crystal & space group & system & functional & result \\
\hline
Ta$_{2}$RhAl$_{5}$ & P4/mmm, #123 & - & optB86b-vdW & formation energy -0.25 eV/atom \\
Zr3WN4 & Pm-3m & - & PET-OMat-S (machine-learned potential) & volume 11.6 Å³/atom \\
B$_{2}$PSb & P$\bar{4}$m2, #115 & at 2 GPa & rSCAN & electron effective mass 0.31 m_e \\
Ba$_{3}$Li & Fm$\bar{3}$m, #225 & - & PET-OMAD-S (machine-learned potential) & bulk modulus 7 GPa \\